We ran r2SCAN meta-GGA on Ba₄SbTe₂I (space group I4/mmm) and found that its bulk elastic modulus is 27 GPa.